First-principles data

4H-SiC (P6_3mc, #186), Mg_{Si} center, 4H polytype, quasi-cubic (k) Si site, charge -2, no free-carrier scattering, averaged over directions
functional: HSE06 (partly with r²SCAN force constants) + T-matrix and Boltzmann transport
remark: the same calculation in r2SCAN missed its lab check on dopants that give free carriers; the defect's scattering is probably a little low
300 K lattice thermal conductivity at a defect density of 1E17 cm-3: 471 W/(m K)
κL at 300 K with 1 × 10¹⁸ defects/cm³: 467 W/(m K)
300 K lattice thermal conductivity at a defect density of 1E19 cm-3: 437 W/(m K)
phonon thermal conductivity at 300 K and a defect density of 1 × 10²⁰ cm⁻³: 320 W/(m K)
lattice thermal conductivity κL (300 K, 1e21 defects/cm³): 160 W/(m K)

MgO (magnesium oxide), Cu_{i} center, charge +1, no free-carrier scattering, 1e20 defects/cm³
functional: r²SCAN + T-matrix and Boltzmann transport
remark: this method missed its lab check on dopants that give free carriers; the defect's scattering is probably a little low; may not be converged in the phonon mesh; rough, as an atom is too loosely held to be harmonic
κ_lat at 300 K with defect-induced IFC changes alone (defect mass set to zero): 34.2 W/(m K)

bixbyite In2O3 (Ia-3), B on In's site, C2-symmetric In site, neutral, B relaxed off the site, like an interstitial beside a vacancy
functional: HSE06 (partly with r²SCAN force constants) + T-matrix and Boltzmann transport
remark: the same calculation in r2SCAN missed its lab check
300 K lattice thermal conductivity at a defect density of 1E17 cm-3: 12.7 W/(m K)
κL at 300 K with 1 × 10¹⁸ defects/cm³: 12.7 W/(m K)
300 K lattice thermal conductivity at a defect density of 1E19 cm-3: 12.0 W/(m K)
phonon thermal conductivity at 300 K and a defect density of 1 × 10²⁰ cm⁻³: 8.72 W/(m K)

ZnInGaO4 (zinc indium gallium oxide) (R3m, #160), ordered model
functional: PBEsol (partly with r²SCAN force constants) + Boltzmann transport (3- and 4-phonon and isotope scattering)
remark: not checked against measurements; the real, disordered material conducts heat much less well
phonon thermal conductivity normal to the c-axis at 300 K: 25.6 W/(m K)
phonon thermal conductivity parallel to the c-axis at T = 300 K: 18.6 W/(m K)

monoclinic Ga2O3, Fe_{Ga} center, octahedral Ga site, neutral, 5 unpaired electrons, 1e20 defects/cm³, axes b < c < a
functional: HSE06 (partly with r²SCAN force constants) + T-matrix and Boltzmann transport
remark: the same calculation in r2SCAN missed its lab check; leaves out scattering by the defect's spin or reorientation; the change in the bonds probably reaches beyond the atoms calculated
lattice thermal conductivity along the a axis at 300 K: 12.2 W/(m K)
κph (∥ b, T = 300 K): 19.8 W/(m K)
lattice thermal conductivity κL along c* at 300 K: 16.4 W/(m K)

α-Al2O3 (R-3c, #167), C_{i} center, charge +4, no free-carrier scattering, 1e20 defects/cm³
functional: r²SCAN + T-matrix and Boltzmann transport
remark: this method missed its lab check on dopants that give free carriers; the defect's scattering is probably a little low
phonon thermal conductivity normal to the c-axis at 300 K: 28.9 W/(m K)
phonon thermal conductivity parallel to the c-axis at T = 300 K: 29.4 W/(m K)

C (Fd-3m), Ir on C's site, charge +1, no free-carrier scattering, 1e20 defects/cm³
functional: r²SCAN + T-matrix and Boltzmann transport
remark: this method missed its lab check on dopants that give free carriers
lattice thermal conductivity (T = 300 K, boundary mean free path Λb = 20 nm): 63.7 W/(m K)
lattice thermal conductivity (T = 300 K, boundary mean free path Λb = 100 nm): 177 W/(m K)
lattice thermal conductivity (T = 300 K, boundary mean free path Λb = 1000 nm): 337 W/(m K)

AlN (aluminum nitride), N vacancy, charge +3, no free-carrier scattering, 1e20 defects/cm³
functional: HSE06 (partly with r²SCAN force constants) + T-matrix and Boltzmann transport
remark: the same calculation in r2SCAN missed its lab check on dopants that give free carriers; the defect's scattering is probably a little low; a lower structure may have been missed; this charge state may not be the stable one
phonon thermal conductivity normal to the c-axis at 300 K: 142 W/(m K)
phonon thermal conductivity parallel to the c-axis at T = 300 K: 135 W/(m K)

GaP (gallium phosphide), Zn_{i} center, charge +2, no free-carrier scattering
functional: HSE06 (partly with r²SCAN force constants) + T-matrix and Boltzmann transport
remark: the same calculation in r2SCAN missed its lab check on dopants that give free carriers; the defect's scattering is probably a little low
300 K lattice thermal conductivity at a defect density of 1E17 cm-3: 113 W/(m K)
κL at 300 K with 1 × 10¹⁸ defects/cm³: 108 W/(m K)
300 K lattice thermal conductivity at a defect density of 1E19 cm-3: 82.7 W/(m K)
phonon thermal conductivity at 300 K and a defect density of 1 × 10²⁰ cm⁻³: 41.7 W/(m K)
lattice thermal conductivity κL (300 K, 1e21 defects/cm³): 18.3 W/(m K)

zinc-blende GaAs (F-43m), interstitial Mg, charge +2, no free-carrier scattering, 1e20 defects/cm³
functional: PBEsol (partly with r²SCAN force constants) + T-matrix and Boltzmann transport
remark: the same calculation in r2SCAN missed its lab check on dopants that give free carriers; the defect's scattering is probably a little low
lattice thermal conductivity (T = 300 K, boundary mean free path Λb = 20 nm): 4.69 W/(m K)
lattice thermal conductivity (T = 300 K, boundary mean free path Λb = 100 nm): 9.38 W/(m K)
lattice thermal conductivity (T = 300 K, boundary mean free path Λb = 1000 nm): 17.8 W/(m K)

AlAs (aluminum arsenide), Se_{As} center, charge +1, no free-carrier scattering
functional: HSE06 (partly with r²SCAN force constants) + T-matrix and Boltzmann transport
remark: the same calculation in r2SCAN missed its lab check on dopants that give free carriers; the defect's scattering is probably a little low; the change in the bonds probably reaches beyond the atoms calculated
300 K lattice thermal conductivity at a defect density of 1E17 cm-3: 100 W/(m K)
κL at 300 K with 1 × 10¹⁸ defects/cm³: 99.9 W/(m K)
300 K lattice thermal conductivity at a defect density of 1E19 cm-3: 98.5 W/(m K)
phonon thermal conductivity at 300 K and a defect density of 1 × 10²⁰ cm⁻³: 87.8 W/(m K)
lattice thermal conductivity κL (300 K, 1e21 defects/cm³): 53.1 W/(m K)

rutile GeO2 (P42/mnm), C on O's site, neutral, averaged over directions
functional: PBEsol (partly with r²SCAN force constants) + T-matrix and Boltzmann transport
remark: the same calculation in r2SCAN missed its lab check; the change in the bonds probably reaches beyond the atoms calculated
300 K lattice thermal conductivity at a defect density of 1E17 cm-3: 44.9 W/(m K)
κL at 300 K with 1 × 10¹⁸ defects/cm³: 44.8 W/(m K)
300 K lattice thermal conductivity at a defect density of 1E19 cm-3: 44.0 W/(m K)
phonon thermal conductivity at 300 K and a defect density of 1 × 10²⁰ cm⁻³: 38.3 W/(m K)
lattice thermal conductivity κL (300 K, 1e21 defects/cm³): 21.9 W/(m K)